DFT results

etch reaction of GeH₂(GeH₃)-GeH₃ with NH₄⁺/HF₂⁻ (germanium cluster model, Ge-Ge bond breaking, aqueous), 3 further explicit waters, etchant at 1 mol/L, its parts already together, direct path with no adduct by ωB97M-V/C-PCM//B3LYP-D4 (remark: this method missed its lab check; ωB97M-V's barriers for Ge and SiGe are far above those from measured etch rates) => Gibbs free energy barrier at 25 °C (largest rise from the reactants or any preceding minimum) 164.6 kJ mol⁻¹, log10(k_Eyring/s⁻¹) per bond at 25 °C with 1 mol/L pre-associated etchant -16.0
the aqueous cleavage of the Ge-Si bond of Ge(GeH3)2(OH)-SiH3 (a cluster model of SiGe) by water, 3 further explicit waters, in pure water, direct path with no adduct by r²SCAN-D4/SMD//B3LYP-D4 (remark: this method missed its lab check; ωB97M-V's barriers for Ge and SiGe are far above those from measured etch rates) => Gibbs free energy barrier at 25 °C (largest rise from the reactants or any preceding minimum) 162.8 kJ mol⁻¹, log10 of the reaction rate per bond in 1/s from the Eyring equation for pure water at 25 °C -15.7
Si–O bond cleavage by H₃PO₄ in the low-k organosilicate cluster model Si(CH₃)₃-OSiH₃ in aqueous solution, 3 further explicit waters, etchant at 1 mol/L, direct path with no adduct by LC-ωPBE-D3(BJ)/SMD//B3LYP-D4 (remark: this method missed its lab check) => Gibbs free energy barrier at 25 °C (largest rise from the reactants or any preceding minimum) 104.4 kJ mol⁻¹, base-10 logarithm of the per-bond Eyring rate in s⁻¹ at 25 °C and an etchant concentration of 1 mol L⁻¹ -5.5
aqueous-phase scission of the silicon–oxygen bond in Si(OSiH₃)(OH)₂-OH (a molecular model for SiO₂) by the HF₂⁻ ion, 3 further explicit waters, etchant at 1 mol/L, associative path by DLPNO-CCSD(T)/CBS//B3LYP-D4 plus ωB97M-V/SMD solvation (remark: this method missed its lab check) => Gibbs free energy barrier at 25 °C (largest rise from the reactants or any preceding minimum) 56.0 kJ mol⁻¹, base-10 logarithm of the per-bond Eyring rate in s⁻¹ at 25 °C and an etchant concentration of 1 mol L⁻¹ 3.0
aqueous-phase scission of the silicon–oxygen bond in Si(OH)₃-OSi(OH)₃ (a molecular model for SiO₂) by the OH⁻ ion, 4 further explicit waters, etchant at 1 mol/L, associative path by r²SCAN-D4/SMD//B3LYP-D4 (remark: this method missed its lab check) => Gibbs free energy barrier at 25 °C (largest rise from the reactants or any preceding minimum) 60.8 kJ mol⁻¹, base-10 logarithm of the per-bond Eyring rate in s⁻¹ at 25 °C and an etchant concentration of 1 mol L⁻¹ 2.1
water attack on Si(SiH₃)₃-H (a cluster analogue of silicon) with Si–H bond rupture in aqueous media, 3 further explicit waters, in pure water, associative path by DLPNO-CCSD(T)/CBS//B3LYP-D4 plus ωB97M-V/SMD solvation (remark: this method missed its lab check) => Gibbs free energy barrier at 25 °C (largest rise from the reactants or any preceding minimum) 160.9 kJ mol⁻¹, log10 of the reaction rate per bond in 1/s from the Eyring equation for pure water at 25 °C -15.4
the aqueous oxidation of the Ge-H bond of Ge(SiH3)(OH)2-H (a cluster model of SiGe) by HO2⁻, 3 further explicit waters, etchant at 1 mol/L, one-step oxidation by PBE0-D3(BJ)/SMD//B3LYP-D4 (remark: this method missed its lab check; ωB97M-V's barriers for Ge and SiGe are far above those from measured etch rates) => Gibbs free energy barrier at 25 °C (largest rise from the reactants or any preceding minimum) 86.4 kJ mol⁻¹, base-10 logarithm of the per-bond Eyring rate in s⁻¹ at 25 °C and an etchant concentration of 1 mol L⁻¹ -2.4
the aqueous cleavage of the Ge-Si bond of Ge(SiH3)(OH)2-SiH3 (a cluster model of SiGe) by water (helped by H3PO4), 3 further explicit waters, etchant at 1 mol/L, an alternative to the lowest path found, direct path with no adduct by r²SCAN-D4/SMD//B3LYP-D4 (remark: this method missed its lab check; ωB97M-V's barriers for Ge and SiGe are far above those from measured etch rates) => Gibbs free energy barrier at 25 °C (largest rise from the reactants or any preceding minimum) 163.7 kJ mol⁻¹
Si-Si bond cleavage in SiH₂(OH)-SiH₂OH (a cluster model of silicon) by HF₂⁻ in aqueous solution, 3 further explicit waters, etchant at 1 mol/L, an alternative to the lowest path found, associative path by DLPNO-CCSD(T)/CBS//B3LYP-D4 plus ωB97M-V/SMD solvation (remark: this method missed its lab check) => Gibbs free energy barrier at 25 °C (largest rise from the reactants or any preceding minimum) 80.7 kJ mol⁻¹
aqueous Ge–Ge hydrolysis of the germanium model cluster Ge(GeH₃)(OH)₂–GeH₃, 3 further explicit waters, in pure water, an alternative to the lowest path found, direct path with no adduct by r²SCAN-D4/SMD//B3LYP-D4 (remark: this method missed its lab check; ωB97M-V's barriers for Ge and SiGe are far above those from measured etch rates) => Gibbs free energy barrier at 25 °C (largest rise from the reactants or any preceding minimum) 125.0 kJ mol⁻¹
wet-etch step in which aqueous HF₂⁻ cleaves the SiC or SiCO model cluster SiF₃-CH₂SiH₃ at the Si-C bond, 3 further explicit waters, etchant at 1 mol/L, associative path by PBE0-D3(BJ)/SMD//B3LYP-D4 (remark: this method missed its lab check) => Gibbs free energy barrier at 25 °C (largest rise from the reactants or any preceding minimum) 110.3 kJ mol⁻¹, base-10 logarithm of the per-bond Eyring rate in s⁻¹ at 25 °C and an etchant concentration of 1 mol L⁻¹ -6.5
aqueous cleavage of the Si-N bond of SiF3-NHSiH3 (a cluster model of silicon nitride) by NH2OH (by its O), 3 further explicit waters, etchant at 1 mol/L, an alternative to the lowest path found, associative path by PBE0-D3(BJ)/SMD//B3LYP-D4 (remark: this method missed its lab check; rough, as a constrained structure stands in for a saddle; ωB97M-V's Si-N barriers are far below those from measured etch rates) => Gibbs free energy barrier at 25 °C (largest rise from the reactants or any preceding minimum) 39.0 kJ mol⁻¹
H₃PO₄-assisted hydrolysis of the Si–O bond in the SiO₂ cluster model Si(OSiH₃)₃-OSiH₃ in aqueous solution, 3 further explicit waters, etchant at 1 mol/L, direct path with no adduct by r²SCAN-D4/SMD//B3LYP-D4 (remark: this method missed its lab check) => Gibbs free energy barrier at 25 °C (largest rise from the reactants or any preceding minimum) 83.0 kJ mol⁻¹, base-10 logarithm of the per-bond Eyring rate in s⁻¹ at 25 °C and an etchant concentration of 1 mol L⁻¹ -1.7
the aqueous cleavage of the Ge-O bond of GeCl(OH)2-OGeH3 (a cluster model of GeO2) by OH⁻, 3 further explicit waters, etchant at 1 mol/L, an alternative to the lowest path found, associative path by r²SCAN-D4/SMD//B3LYP-D4 (remark: this method missed its lab check) => Gibbs free energy barrier at 25 °C (largest rise from the reactants or any preceding minimum) 51.7 kJ mol⁻¹
aqueous-phase scission of the silicon–nitrogen bond in Si(NH₂)₃-NHCH₃ (a molecular model for SiCN) by the OH⁻ ion, 3 further explicit waters, etchant at 1 mol/L, associative path by ωB97M-V/SMD//B3LYP-D4 (remark: this method missed its lab check; ωB97M-V's Si-N barriers are far below those from measured etch rates) => Gibbs free energy barrier at 25 °C (largest rise from the reactants or any preceding minimum) 75.2 kJ mol⁻¹, base-10 logarithm of the per-bond Eyring rate in s⁻¹ at 25 °C and an etchant concentration of 1 mol L⁻¹ -0.4, log10 of the bimolecular Eyring rate constant per bond (L mol⁻¹ s⁻¹, 25 °C, dilute limit) -0.4
aqueous-phase scission of the silicon–oxygen bond in Si(OH)₃-OSi(OH)₃ (a molecular model for SiO₂) by the F⁻ ion, no further explicit waters, etchant at 1 mol/L, associative path by PBE0-D3(BJ)/SMD//B3LYP-D4 (remark: this method missed its lab check; with so few waters the separated reactants lie too high, so the etchant seems too reactive) => Gibbs free energy barrier at 25 °C (largest rise from the reactants or any preceding minimum) 47.8 kJ mol⁻¹, base-10 logarithm of the per-bond Eyring rate in s⁻¹ at 25 °C and an etchant concentration of 1 mol L⁻¹ 4.4
the aqueous cleavage of the Si-N bond of SiF3-N(SiH3)2 (a cluster model of silicon nitride) by HF with acetic acid, 3 further explicit waters, etchant at 1 mol/L, its parts already together, an alternative to the lowest path found, associative path by ωB97M-V/SMD//B3LYP-D4 (remark: this method missed its lab check; ωB97M-V's Si-N barriers are far below those from measured etch rates) => Gibbs free energy barrier at 25 °C (largest rise from the reactants or any preceding minimum) 36.1 kJ mol⁻¹
oxidative attack of H₂O₂ on the Si–Si bond of Si(OH)₃–SiH₃ (a cluster representing silicon) in water, no further explicit waters, etchant at 1 mol/L, multistep oxidation by LC-ωPBE-D3(BJ)/SMD//B3LYP-D4 (remark: this method missed its lab check) => Gibbs free energy barrier at 25 °C (largest rise from the reactants or any preceding minimum) 126.5 kJ mol⁻¹, base-10 logarithm of the per-bond Eyring rate in s⁻¹ at 25 °C and an etchant concentration of 1 mol L⁻¹ -9.4
aqueous cleavage of the Si-Ge bond of Si(OSiH3)2(GeH3)-GeH3 (a cluster model of SiGe under its native oxide) by HF, 3 further explicit waters, etchant at 1 mol/L, associative path by ωB97M-V/C-PCM//B3LYP-D4 (remark: this method missed its lab check; ωB97M-V's barriers for Ge and SiGe are far above those from measured etch rates) => Gibbs free energy barrier at 25 °C (largest rise from the reactants or any preceding minimum) 85.8 kJ mol⁻¹, base-10 logarithm of the per-bond Eyring rate in s⁻¹ at 25 °C and an etchant concentration of 1 mol L⁻¹ -2.2
SiO₂ etching by aqueous HF₂⁻ plus NH₄⁺ (cluster Si(OSiH₃)(OH)₂-OSiH₃, Si-O bond broken), 3 further explicit waters, etchant at 1 mol/L, its parts already together, associative path by LC-ωPBE-D3(BJ)/SMD//B3LYP-D4 (remark: this method missed its lab check) => Gibbs free energy barrier at 25 °C (largest rise from the reactants or any preceding minimum) 60.1 kJ mol⁻¹, log10(k_Eyring/s⁻¹) per bond at 25 °C with 1 mol/L pre-associated etchant 2.3
aqueous-phase reaction of F⁻/NH₄⁺ with the low-k OSG model cluster Si(OH)₃–CH₃ that breaks the Si–C bond, 3 further explicit waters, etchant at 1 mol/L, its parts already together, an alternative to the lowest path found, dissociative path by r²SCAN-D4/SMD//B3LYP-D4 (remark: this method missed its lab check; rough, as a constrained structure stands in for a saddle) => Gibbs free energy barrier at 25 °C (largest rise from the reactants or any preceding minimum) 173.7 kJ mol⁻¹
Ge–H bond scission by HF₂⁻(aq) in the SiGe model cluster GeH(SiH₃)F–H, 3 further explicit waters, etchant at 1 mol/L, an alternative to the lowest path found, direct path with no adduct by ωB97M-V/C-PCM//B3LYP-D4 (remark: this method missed its lab check; ωB97M-V's barriers for Ge and SiGe are far above those from measured etch rates) => Gibbs free energy barrier at 25 °C (largest rise from the reactants or any preceding minimum) 123.4 kJ mol⁻¹
Ge-Ge bond oxidation by aqueous H₂O₂ in wet etching of germanium (modeled as a GeH(GeH₃)₂-GeH₃ cluster), 3 further explicit waters, etchant at 1 mol/L, one-step oxidation by ωB97M-V/SMD//B3LYP-D4 (remark: this method missed its lab check; B3LYP-D4 and ωB97M-V disagree, so the saddle may be misplaced; probably too high, as this functional overestimates saddles with a long O-O bond; ωB97M-V's barriers for Ge and SiGe are far above those from measured etch rates) => Gibbs free energy barrier at 25 °C (largest rise from the reactants or any preceding minimum) 178.8 kJ mol⁻¹, base-10 logarithm of the per-bond Eyring rate in s⁻¹ at 25 °C and an etchant concentration of 1 mol L⁻¹ -18.5, log10 of the bimolecular Eyring rate constant per bond (L mol⁻¹ s⁻¹, 25 °C, dilute limit) -18.5
Ge(OH)F₂–OGe(OH)₃ + H₃O⁺(aq) (Ge–O acid hydrolysis, GeO₂ cluster model), 3 further explicit waters, etchant at 1 mol/L, an alternative to the lowest path found, associative path by PBE0-D3(BJ)/SMD//B3LYP-D4 (remark: this method missed its lab check; probably too high, as the hydronium must stay beside the bond) => Gibbs free energy barrier at 25 °C (largest rise from the reactants or any preceding minimum) 52.9 kJ mol⁻¹